First-principles data

When tetragonal K₃V₂Cl₇ in I4/mmm, No. 139 is calculated with r2SCAN+U+rVV10, the formation energy relative to the convex hull is 29 meV/atom and the density is 2.54 g/cm³.
When orthorhombic La₂Ni₂Ge in Immm, No. 71 is calculated with DFT (r2SCAN), the second-order elastic constant C11 is 137 GPa, the second-order elastic constant C12 is 54.2 GPa, the second-order elastic constant C13 is 86.2 GPa, the second-order elastic constant C22 is 134 GPa, the second-order elastic constant C23 is 64.1 GPa and the second-order elastic constant C33 is 104 GPa.
When orthorhombic Bi₂MnPtO₈ in Cmmm, No. 65 is calculated with hybrid DFT (HSE06), the calculated electronic band gap is 0.00 eV.
When triclinic C₁₀H₁₆Ag₂I₄N₄ in P-1, No. 2 is calculated with r2SCAN+rVV10, the second-order elastic constant C45 is -1.5 GPa, the second-order elastic constant C46 is -0.9 GPa and the second-order elastic constant C56 is -0.5 GPa.